Q: What does G0W0@ωB97X-D3(BJ)//ωB97X-D3(BJ) give for gaseous Zn(tBu)2 (name: bis(tert-butyl)zinc)?
A: The EB of occupied level 1 (numbered from the HOMO, degenerate levels grouped) is 8.0 eV.

Q: What does DFT-r2SCAN give for a complex of P substituting for Si and Cl substituting for C in 4H-SiC (4H polytype, charge state +1, point group Cs)?
A: The average P–C bond length over 3 bonds to the defect P is 1.810 Å and the total spin moment m_spin is 1 μ_B.

Q: What does r2SCAN+rVV10 give for one In atom on free-standing monolayer 1H-MoS2 with one S vacancy in the top face, under 2% biaxial tensile strain (adatom binding site reached from the lower side)?
A: The Bader effective charge of In, positive for electron loss is 0.73 e, the Hirshfeld spin moment of In is 0.00 μ_B, the total magnetization is 1 μ_B and the shortest In-S distance is 2.84 Å.

Q: What does RPBE//rev-vdW-DF2 give for the reaction Al(C2H5)3* → Al(C2H5)2* + C2H5* on Al/Co-terminated CoAl(110) precovered with 4.4 Cl per nm² (0.91 nm² cell) (remark: the saddle has no imaginary mode on a rigid slab; the layer rearranges into a higher form than its reference, and a lower one may exist)?
A: The transition-state energy referenced to the vapour-phase reactant is 1.14 eV.

Task: estimate the DFT-r2SCAN result for a Ga atom (neighbours O at 1.87, 1.96, 1.97 and 2.00 Å; H at 1.70 Å; nearest metal Ga at 3.04 Å; 1.7 Å from the defect) at an O vacancy holding one H (charge -1; as H on metal; the missing O was bonded to 3 In and 1 Ga; nearest metals Ga at 1.8 Å, In at 2.2 Å, In at 2.4 Å, In at 2.7 Å and Ga at 2.8 Å) in amorphous oxide of In and Ga in the atomic ratio 1:2 (remark: such values missed their lab check; a learned potential made the glass; metals trap two of the electrons, and in HSE06 such forms are almost never as stable as charge +1; includes a lasting rearrangement of the glass; the sign means little, as η is near 1).
Answer: ⁷¹Ga quadrupolar coupling constant C_Q 8.1 MHz and EFG asymmetry parameter η 0.95

Task: estimate the DFT-PBEsol result for the band of the C-C stretch of CH bonded to two C and Hf (the lower in wavenumber of 2 such; 2 modes per cell) at the reacting site after the step O-H* + HfCp2Me2 → O-Hf(C5H5)2Me* + CH4 on α-cristobalite SiO2(101) with a single-silanol density of 4.9 nm⁻² (cell covering 1.6 square nanometres) (remark: not checked against measurements; the product may have lower forms).
Answer: infrared intensity I⊥ (per cell, field perpendicular to the surface plane) 1.1 km/mol

Task: estimate the PBEsol on r2SCAN+rVV10 geometries result for a free-standing (101) film of 5 cation layers cut from tetragonal (P42/nmc) Hf0.5Zr0.5O2 (indexed on a 3.6 × 3.6 × 5.2 Å cell, Hf and Zr in alternate planes, with 4 × (O added as a peroxide) on each face per 45 Å² cell) (remark: not checked against measurements; it may have no barrier to the lower form; only metastable).
Answer: γ_surf (mean of both faces, relative to the crystal and free O2 at 0 K) 1.76 J m⁻², ΔE vs. bulk m-phase (P21/c) and free O2 at 0 K 603.1 meV per cation and absolute value of the vacuum-level discontinuity across the film 0.06 eV

Task: estimate the r2SCAN+rVV10 result for adsorbed Br2 on a bare monoclinic ZrO2 (-111) surface (associative (non-dissociative) adsorption at 0.75 nm⁻²) (remark: at best metastable, as a reacted form is lower in r2SCAN+rVV10).
Answer: E_def,surf 0.14 eV, deformation energy of the adsorbate 0.05 eV, interaction energy of the strained adsorbate and surface in the distortion/interaction analysis -1.06 eV, nonlocal dispersion component of E_ads -0.30 eV, change in vibrational zero-point energy (ZPE) due to adsorption 0.02 eV and highest adsorbate harmonic frequency 276 cm⁻¹

Q: What does DFT-PBEsol give for a single W adatom at an A step (with a square microfacet) of Cu(111) (remark: the same calculation in r2SCAN+rVV10 missed its lab check on metal adatoms; the adatom is metastable, as it's lower once it enters or rearranges the surface)?
A: The Ead at the lower side of the step edge (isolated-atom reference, negative = stable) is -5.009 eV.

Task: estimate the DFT-r2SCAN result for Pb substituting for Ga in β-Ga2O3 in C2/m (6-fold O-coordinated Ga site, mean distance 2.00 Å, total magnetic moment 1 μB for q = 0 and 0 μB for q = -1) (remark: one charge is never the lowest (negative U); such values missed their lab check).
Answer: reorganization energy in charge state 0, from the optimized geometry of charge state -1 0.95 eV, Huang–Rhys factor S for relaxation in charge state 0 from the geometry of charge state -1 22, accepting-mode phonon energy ħΩ for charge state 0, along the 0/-1 configuration coordinate 35 meV, reorganization energy in charge state -1, from the optimized geometry of charge state 0 0.84 eV, Huang–Rhys factor S for relaxation in charge state -1 from the geometry of charge state 0 20 and accepting-mode phonon energy ħΩ for charge state -1, along the 0/-1 configuration coordinate 34 meV

Task: estimate the harmonic transition-state theory on RPBE//rev-vdW-DF2 result for the reaction Cu(dmap)2* → Cu(dmap)* + dmap* on Al-terminated θ-CuAl2(001) (dmap: 1-dimethylamino-2-propoxide).
Answer: common logarithm of the rate constant of the back reaction in s⁻¹ per site, at 300 °C and unit coverages 2.6

Task: estimate the r2SCAN ΔSCF on r2SCAN+rVV10 geometries result for an F atom (in ClF2; bonded to Cl, and to Zn of the surface) of reacted ClF3 (split into ClF2 (on O and Zn) and F (on Zn)) on adsorbate-free wurtzite-type ZnO(10-10) (θ = 0.75 nm⁻²) (remark: not checked against measurements; other products may be lower).
Answer: F 1s initial-state CLS relative to the F bonded to Cl in the free ClF3 molecule, mean of 3 such atoms -1.19 eV

Q: What does LAK on r2SCAN geometries give for substitutionally O-doped InAlP2 (P-4m2, 3.12% of P sites, 6.8×10²⁰ cm⁻³) (neutral dopants arranged periodically in an ordered alloy, fixed undoped r2SCAN cell, without spin-orbit interaction) (remark: not checked against measurements)?
A: The v_doped/v_undoped (conduction band velocity, supercell folding corrected, at the filling level for one electron per dopant) is 0.92, the conduction-band spectral weight after unfolding, at the energy one electron per impurity atom would reach is 83 %, the O contribution to the conduction band at the energy reached by filling it with one electron per dopant is 0.8 % and the projected weight of the undoped conduction band on the atom to be replaced, at the level one electron per dopant would reach is 1.1 %.

Task: estimate the DFT-HSE06 result for Mg on Hf's site next to Ti on Hf's site in monoclinic HfO2 in P21/c (in its lowest form at each charge) (remark: its two charges lie on unlike sites or axes; not checked against measurements).
Answer: (0/-2) charge transition level above the VBM at -1.5% hydrostatic volume change 1.414 eV, (0/-2) charge transition level above the VBM at +1.5% hydrostatic volume change 1.361 eV, (0/-2) charge transition level above the VBM at -2% biaxial strain in the (001) plane 1.517 eV, (0/-2) charge transition level above the VBM at +2% biaxial strain in the (001) plane 1.325 eV, Fermi level above EV at which the stable charge state changes between 0 and -2, at -1% strain under uniaxial stress along [100] 1.427 eV and Fermi level above EV at which the stable charge state changes between 0 and -2, at +1% strain under uniaxial stress along [100] 1.339 eV

Task: estimate the r2SCAN+rVV10 result for ferroelectric t-KNbO3(001) (P4mm) between (001)-oriented vanadium plates with no voltage across them (16 cation planes thick, ending in NbO2 below and KO above, bcc V strained to fit the film, abrupt single-domain model, polarized away from the top interface, reached by spontaneous reversal from the opposite polarity) (remark: not checked against measurements; the electrode is strained by up to 5.8%; carriers spilled into the film in r2SCAN+rVV10, so barriers and fields reflect a pinned band edge, not the interface).
Answer: zero-field polarization Pz of the local structure in the middle of the film 38.7 μC/cm²

Q: What does rev-vdW-DF2//r2SCAN+rVV10 give for the reaction F* + H* → HF(g) (recombinative desorption) at facing atoms of two dimer rows (Ge-F and Ge-H) on otherwise H-passivated Si(001)-(2 × 1) surface (calculated in a cell of 2.36 square nanometers) (remark: r2SCAN+rVV10 missed its lab check on barriers; a state with two lone dangling bonds may have a lower, spin-polarized form)?
A: The activation energy is 1.80 eV, the Ea,rev (from adsorbed products) is 0.18 eV and the effective barrier with desorption included (largest climb from any state to a later one along the reaction path) is 2.02 eV.

Q: What does LC-ωPBE-D3(BJ)/SMD//B3LYP-D4 give for the splitting of the Si(OH)F-Si bond by NH2O⁻ at a (100)-type edge atom of a water-solvated ten-atom silicon cage with dangling bonds saturated by hydrogen (microsolvated by 3 extra waters, 1 mol/L etchant, associative route) (remark: this method missed its lab check)?
A: The activation free energy at 25 °C (largest rise from the reactants or any earlier minimum) is 33.6 kJ/mol and the log10 of the per-bond transition state theory rate in s⁻¹ at 25 °C in 1 M etchant is 6.9.

Q: What does harmonic transition-state theory on optB88-vdW//rev-vdW-DF2 give for the reaction SiH2N(CH3)2* → SiHN(CH3)2* + H* on Mo/Si-terminated tetragonal MoSi2(110) (remark: the same calculation in rev-vdW-DF2 missed its lab check on barriers)?
A: The log₁₀ of the forward rate constant kf (s⁻¹) at 200 °C is 9.9, the log₁₀ of the forward rate constant kf (s⁻¹) at 300 °C is 10.6, the log₁₀ of the forward rate constant kf (s⁻¹) at 400 °C is 11.2 and the common logarithm of the rate constant of the back reaction in s⁻¹ per site, at 300 °C and unit coverages is 10.3.

Task: estimate the DFT-HSE06 result for O interstitial near the amorphous ZrO2/amorphous SiO2 interface (depth 0.4 Å in amorphous ZrO2 measured from interface 1, bonds to 1 O and 1 Zr in the +2 charge state and to 1 Si and 1 Zr in the -2 state) (remark: one site in one model; shallow levels aren't counted; includes a wider rearrangement of the stack).
Answer: stable charge state at the VBM of amorphous ZrO2 2 e and stable charge state at the CBM of amorphous ZrO2 -2 e

Q: What does rev-vdW-DF2 give for the reaction of adsorbed H2O with adsorbed F to give adsorbed HF and adsorbed OH on Ru(0001) pre-covered with 11.8 F atoms per nm² (1.02 nm² of surface per periodic cell)?
A: The TS O···H distance (bond cleavage) is 1.93 Å, the hydrogen-fluorine distance in the activated complex (bond being formed) is 0.97 Å, the magnitude of the imaginary vibrational wavenumber at the saddle point, slab kept rigid is 532 cm⁻¹, the Q_ads^TS (Bader, net) is -0.23 e and the zero-point vibrational energy correction to the forward reaction barrier is -0.07 eV.

Task: estimate the DFT-r2SCAN result for an O atom (bonded to 4 Zn; 3.81 Å from the defect) at interstitial H (charge -1; as a hydroxyl; nearest metals In at 2.4 Å, Zn at 2.5 Å, Zn at 2.5 Å, In at 2.6 Å and Zn at 3.4 Å) in amorphous oxide of In and Zn in the atomic ratio 1:2 (remark: such values missed their lab check; a learned potential made the glass; it may ionize in a larger cell; metals trap two of the electrons, and in HSE06 such forms are almost never as stable as charge +1).
Answer: ¹⁷O C_Q -2.58 MHz and EFG asymmetry parameter η 0.23

Task: estimate the B3LYP-D4/C-PCM result for the aqueous oxidation of the Si-Sb bond of SiH2(OH)-SbH2 (a cluster model of antimony-doped silicon) by peracetic acid (3 extra explicit H2O, [etchant] = 1 M, multistep oxidation pathway) (remark: this method missed its lab check).
Answer: Gibbs energy change at 25 °C on going from the structure at the foot of the ωB97M-V barrier to the one at its top 73.6 kJ/mol

Task: estimate the r2SCAN+rVV10 result for the reaction Ga(CH3)3(g) → Ga(CH3)2* + CH3* (dissociative adsorption; Ga(CH3)2 goes to the Sb atom and CH3 to the In atom) at two bonded surface atoms (bare In and bare Sb) on clean InSb(110) (1.80 nm² cell).
Answer: Bader charge of the reacting Sb atom at the transition state -0.65 e, Bader charge of the reacting In atom at the transition state 0.67 e, Bader charge of the reacting Ga atom at the transition state 1.13 e and Bader charge of the reacting C atom at the transition state -0.44 e

Task: estimate the r2SCAN+rVV10 result for the band of the rock of CH3 bonded to Si (mixed with the antisymmetric Si-C stretch of CH3 bonded to Si; the 2nd highest in wavenumber of 3 such; 2 modes per cell) at the reacting site after the step SiMe3(NMe2) → SiMe3* + NMe2* on clean InAs(110) (cell covering 1.6 square nanometres) (remark: not checked against measurements; the product may have lower forms).
Answer: infrared intensity I⊥ (per cell, field perpendicular to the surface plane) 1.1 km/mol